Simulation summary

rock-salt RbCl (Fm-3m), at 3 GPa; r²SCAN; lattice constant a 6.335 Å; mass density 3.159 g/cm^3; average nearest-neighbor distance ⟨d_NN⟩ 3.167 Å; shortest bond length from Cl to its first coordination sphere 3.167 Å; maximum distance from Cl to its first-shell neighbors 3.167 Å; volumetric change -12.02 %; vs expt.: RbCl (NaCl type (B1), Fm-3m) at ambient pressure: a = 6.56 Å; RbCl (cubic, Fm-3m) at ambient pressure: density = 2.76 g/cm³ (298 K)
ordered AlP0.5Sb0.5 (P-4m2); PBEsol; lattice constant a 4.107 Å; lattice constant c 5.824 Å; mass density 3.494 g/cm^3; average nearest-neighbor distance ⟨d_NN⟩ 2.473 Å; shortest bond length from P to its first coordination sphere 2.425 Å; maximum distance from P to its first-shell neighbors 2.425 Å
Ti4C3N (R-3m), -2% biaxial strain in the (0001) plane; PBE; lattice constant a 2.990 Å; lattice constant c 30.17 Å; mass density 5.148 g/cm^3; average nearest-neighbor distance ⟨d_NN⟩ 2.120 Å; shortest bond length from C to its first coordination sphere 2.105 Å; maximum distance from C to its first-shell neighbors 2.160 Å
VS2 (vanadium disulfide), two-dimensional crystal; LDA; lattice constant a 3.087 Å; average nearest-neighbor distance ⟨d_NN⟩ 2.307 Å; vertical distance between the top and bottom atoms 2.929 Å
cubic potassium hexabromostannate (Fm-3m); r²SCAN; lattice constant a 10.63 Å; mass density 3.734 g/cm^3; average nearest-neighbor distance ⟨d_NN⟩ 2.870 Å; vs expt.: a = 10.5 Å (J1_1 (K2PtCl6 type), diffraction); K2SnBr6 (phase not stated): density = 3.78 g/cm³
VHfO4 (P21), +1% biaxial strain in the (010) plane; PBE; lattice constant a 5.652 Å; unit cell dimension b 4.701 Å; lattice constant c 5.689 Å; mass density 7.037 g/cm^3; average nearest-neighbor distance ⟨d_NN⟩ 1.916 Å; shortest bond length from V to its first coordination sphere 1.818 Å
HfN (hafnium mononitride) (P63/mmc), +1.2% uniaxial strain along [0001]; PBEsol; lattice constant a 3.124 Å; lattice constant c 5.465 Å; mass density 13.84 g/cm^3; average nearest-neighbor distance ⟨d_NN⟩ 2.263 Å; shortest bond length from N to its first coordination sphere 2.263 Å; maximum distance from N to its first-shell neighbors 2.263 Å; vs expt.: unstrained HfN (cubic, Fm-3m): density = 13.8 g/cm³ (298 K)
ZnMgRb2F6 (P4/mmm), +1.5% biaxial strain in the (001) plane; PBEsol; lattice constant a 4.143 Å; lattice constant c 8.073 Å; mass density 4.489 g/cm^3; average nearest-neighbor distance ⟨d_NN⟩ 2.210 Å; shortest bond length from Rb to its first coordination sphere 2.886 Å; maximum distance from Rb to its first-shell neighbors 2.930 Å
AlInCu2O4 (C2/m); PBEsol; lattice constant a 11.49 Å; unit cell dimension b 3.053 Å; lattice constant c 5.422 Å; mass density 5.871 g/cm^3; average nearest-neighbor distance ⟨d_NN⟩ 1.882 Å; lattice parameter β (conventional cell) 98.27 degrees
FeSe (iron(II) selenide) (P4/nmm); rev-vdW-DF2 (remark: doubtful); lattice constant a 3.643 Å; lattice constant c 5.478 Å; mass density 6.158 g/cm^3; average nearest-neighbor distance ⟨d_NN⟩ 2.300 Å; vs expt.: a = 3.773, c = 5.529 Å (PbO type (B10), low-temperature form), density = 6.7 g/cm³ (300 K)
WHfO5 (I4mm), at 3 GPa; PBE; lattice constant a 5.315 Å; lattice constant c 9.517 Å; mass density 5.463 g/cm^3; average nearest-neighbor distance ⟨d_NN⟩ 1.868 Å; shortest bond length from O to its first coordination sphere 1.815 Å; maximum distance from O to its first-shell neighbors 2.014 Å
In6N5P (Cm); r²SCAN; lattice constant a 13.46 Å; unit cell dimension b 3.641 Å; lattice constant c 8.665 Å; mass density 6.399 g/cm^3; average nearest-neighbor distance ⟨d_NN⟩ 2.197 Å; lattice parameter β (conventional cell) 105.0 degrees
PtWSe4 (P2/m); r2SCAN+rVV10; lattice constant a 5.687 Å; unit cell dimension b 3.545 Å; lattice constant c 6.491 Å; mass density 8.820 g/cm^3; average nearest-neighbor distance ⟨d_NN⟩ 2.527 Å; lattice parameter β (conventional cell) 91.60 degrees
cuprostibite (dicopper antimonide), -0.5% uniaxial strain along [110]; r²SCAN; lattice constant a 3.995 Å; lattice constant c 6.062 Å; mass density 8.540 g/cm^3; average nearest-neighbor distance ⟨d_NN⟩ 2.592 Å; shortest bond length from Cu to its first coordination sphere 2.566 Å; maximum distance from Cu to its first-shell neighbors 2.842 Å; vs expt.: unstrained Cu2Sb (cuprostibite, P4/nmm): density = 8.42 g/cm³ (calculated from cell, natural mineral, X-ray); unstrained Cu2Sb (tetragonal, P4/nmm): a = 3.992, c = 6.091 Å
PbMg (P4/mmm), +1.2% biaxial strain in the (001) plane; PBE; lattice constant a 3.739 Å; lattice constant c 3.838 Å; mass density 7.163 g/cm^3; average nearest-neighbor distance ⟨d_NN⟩ 3.267 Å; shortest bond length from Pb to its first coordination sphere 3.267 Å; maximum distance from Pb to its first-shell neighbors 3.838 Å
BiPO4 (bismuth(III) phosphate) (Cmcm); PBEsol; lattice constant a 6.995 Å; unit cell dimension b 6.349 Å; lattice constant c 7.187 Å; mass density 6.325 g/cm^3; average nearest-neighbor distance ⟨d_NN⟩ 1.690 Å; shortest bond length from P to its first coordination sphere 1.543 Å; vs expt.: BiPO4 (P21/m): density = 6.323 g/cm³
MoTa (Cmmm); PBE; lattice constant a 3.239 Å; unit cell dimension b 4.661 Å; lattice constant c 4.482 Å; mass density 13.59 g/cm^3; average nearest-neighbor distance ⟨d_NN⟩ 2.765 Å; shortest bond length from Ta to its first coordination sphere 2.765 Å
ordered W0.5Mo0.5S2 (P-6m2); PBE+D3(BJ); lattice constant a 3.151 Å; lattice constant c 12.10 Å; mass density 6.512 g/cm^3; average nearest-neighbor distance ⟨d_NN⟩ 2.403 Å; shortest bond length from Mo to its first coordination sphere 2.399 Å; maximum distance from Mo to its first-shell neighbors 2.399 Å
MoWS2Se2 (P-6m2), +2% uniaxial strain along [1-100]; PBE+D3(BJ); lattice constant a 3.256 Å; lattice constant c 12.42 Å; mass density 7.395 g/cm^3; average nearest-neighbor distance ⟨d_NN⟩ 2.467 Å; shortest bond length from S to its first coordination sphere 2.420 Å; maximum distance from S to its first-shell neighbors 2.437 Å
AlGaIn5N7 (R3m), -1.2% biaxial strain in the (0001) plane; PBE; lattice constant a 3.410 Å; lattice constant c 60.03 Å; mass density 6.335 g/cm^3; average nearest-neighbor distance ⟨d_NN⟩ 2.060 Å; shortest bond length from Al to its first coordination sphere 1.874 Å; maximum distance from Al to its first-shell neighbors 2.041 Å
Nb2FeYO8 (P2/c); PBE+U; lattice constant a 5.175 Å; unit cell dimension b 5.839 Å; lattice constant c 10.98 Å; lattice parameter β (conventional cell) 116.5 degrees
Pb6W2O10Br3Cl (Amm2); PBE; lattice constant a 11.35 Å; unit cell dimension b 5.732 Å; lattice constant c 13.58 Å; mass density 7.697 g/cm^3; average nearest-neighbor distance ⟨d_NN⟩ 2.276 Å; shortest bond length from W to its first coordination sphere 1.734 Å
hexagonal close-packed platinum, +3% biaxial strain in the (0001) plane; PBEsol; lattice constant a 2.810 Å; lattice constant c 4.526 Å; mass density 20.94 g/cm^3; average nearest-neighbor distance ⟨d_NN⟩ 2.784 Å; shortest bond length from Pt to its first coordination sphere 2.784 Å; maximum distance from Pt to its first-shell neighbors 2.810 Å; vs expt.: unstrained Pt (native platinum, Fm-3m): density = 21.45 g/cm³
Ga3AsSb2 (P3m1); PBEsol; lattice constant a 4.222 Å; lattice constant c 10.34 Å; mass density 5.489 g/cm^3; average nearest-neighbor distance ⟨d_NN⟩ 2.547 Å
MgSnO3 (magnesium metastannate) (R3m), -2% biaxial strain in the (0001) plane; rev-vdW-DF2; lattice constant a 3.202 Å; lattice constant c 23.14 Å; mass density 4.631 g/cm^3; average nearest-neighbor distance ⟨d_NN⟩ 2.006 Å; shortest bond length from O to its first coordination sphere 1.849 Å; maximum distance from O to its first-shell neighbors 2.115 Å
ferrite (iron), at 8 GPa; PBE; lattice constant a 2.802 Å; mass density 8.430 g/cm^3; average nearest-neighbor distance ⟨d_NN⟩ 2.427 Å; shortest bond length from Fe to its first coordination sphere 2.427 Å; maximum distance from Fe to its first-shell neighbors 2.427 Å; volumetric change -3.511 %; vs expt.: Fe (Im-3m) at ambient pressure: a = 2.87 Å (298 K); Fe (α, bcc, Im-3m) at ambient pressure: density = 7.87 g/cm³ (298 K)
ReMo3S6Se2 (P3m1), +1.5% biaxial strain in the (0001) plane; PBE+D3(BJ); lattice constant a 3.208 Å; lattice constant c 24.25 Å; mass density 6.333 g/cm^3; average nearest-neighbor distance ⟨d_NN⟩ 2.426 Å; shortest bond length from S to its first coordination sphere 2.369 Å; maximum distance from S to its first-shell neighbors 2.414 Å
Ba4Zr3SnO12 (P4/mmm), +2% biaxial strain in the (001) plane; PBEsol; lattice constant a 4.256 Å; lattice constant c 16.45 Å; mass density 6.318 g/cm^3; average nearest-neighbor distance ⟨d_NN⟩ 2.259 Å; shortest bond length from Ba to its first coordination sphere 2.927 Å; maximum distance from Ba to its first-shell neighbors 3.010 Å
SnPbSTe (Pmmn), +1.2% uniaxial strain along [001]; PBE; lattice constant a 4.334 Å; unit cell dimension b 6.245 Å; lattice constant c 8.878 Å; mass density 6.712 g/cm^3; average nearest-neighbor distance ⟨d_NN⟩ 2.995 Å; shortest bond length from S to its first coordination sphere 2.881 Å
Ni2CoFe2Mn (P2/m), -0.8% uniaxial strain along [010]; PBE; lattice constant a 4.181 Å; unit cell dimension b 2.739 Å; lattice constant c 6.252 Å; mass density 8.135 g/cm^3; average nearest-neighbor distance ⟨d_NN⟩ 2.459 Å; shortest bond length from Co to its first coordination sphere 2.482 Å
TaN (tantalum mononitride) (P63mc); PBEsol; lattice constant a 3.120 Å; lattice constant c 6.048 Å; mass density 12.70 g/cm^3; average nearest-neighbor distance ⟨d_NN⟩ 1.962 Å; closest interatomic contact involving tantalum 1.962 Å; vs expt.: TaN (phase not stated): density = 14.4 g/cm³
ordered Hg0.5Zn0.5Te (R3m), -1.2% biaxial strain in the (0001) plane; PBEsol; lattice constant a 4.394 Å; lattice constant c 22.05 Å; mass density 7.043 g/cm^3; average nearest-neighbor distance ⟨d_NN⟩ 2.672 Å; shortest bond length from Te to its first coordination sphere 2.623 Å; maximum distance from Te to its first-shell neighbors 2.787 Å